First-principles data

According to DFT-r2SCAN, Al$_2$ZrO$_5$ (Cmcm) has a mass density of 4.193 g/cc, a mean NN distance of 1.883 Å, a unit-cell edge length a of 3.633 Å, a lattice parameter b of 9.535 Å, a c of 10.30 Å and a mean Zr-site bond distance (CN = 6) of 2.098 Å.
According to DFT-r2SCAN, Ti$_2$Nb$_4$Ni$_5$Ru (I4mm) has a mass density of 8.482 g/cc, a mean NN distance of 2.601 Å, a unit-cell edge length a of 4.000 Å, a c of 21.09 Å, a mean Ru–neighbor distance (14 nearest neighbors) of 2.820 Å and a mean Ni–neighbor distance (14 nearest neighbors) of 2.836 Å.
At the DFT-r2SCAN level, L21 TiCo$_2$Al shows a mass density of 6.563 g/cc, a mean NN distance of 2.511 Å, a unit-cell edge length a of 5.799 Å and a mean Co-site bond distance (CN = 8) of 2.511 Å. Experimentally, TiCo2Al (Fm-3m) has a = 5.848 Å (298 K).
At the DFT-r2SCAN level, RuAl$_3$ (Pm$\bar{3}$n) shows a mass density of 5.247 g/cc, a mean NN distance of 2.505 Å, a unit-cell edge length a of 4.866 Å and a mean Ru-site bond distance (CN = 12) of 2.720 Å.
At the DFT-PBEsol level, VPd (Pmma) shows a mass density of 9.579 g/cc, a mean NN distance of 2.643 Å, a unit-cell edge length a of 4.322 Å, a lattice parameter b of 2.652 Å, a c of 4.760 Å and a mean Pd-site bond distance (CN = 12) of 2.686 Å.
According to DFT-r2SCAN, ordered Hf$_2$Te$_{0.25}$Se$_{0.25}$S$_{0.5}$ (No. 44) has a mass density of 11.32 g/cc, a mean NN distance of 2.730 Å, a unit-cell edge length a of 3.436 Å, a lattice parameter b of 24.34 Å, a c of 5.959 Å and a mean Se–neighbor distance (6 nearest neighbors) of 2.803 Å.
According to DFT-r2SCAN, KNa$_2$ZnH$_5$ (Immm) has a mass density of 2.229 g/cc, a mean NN distance of 2.072 Å, a unit-cell edge length a of 3.650 Å, a lattice parameter b of 5.780 Å, a c of 10.98 Å and a mean Zn-site bond distance (CN = 6) of 1.871 Å.
According to DFT-r2SCAN, Pt$_2$PdSn (P4/mmm) has a mass density of 15.79 g/cc, a mean NN distance of 2.838 Å, a unit-cell edge length a of 4.014 Å, a c of 4.018 Å and a mean Sn-site bond distance (CN = 12) of 2.839 Å.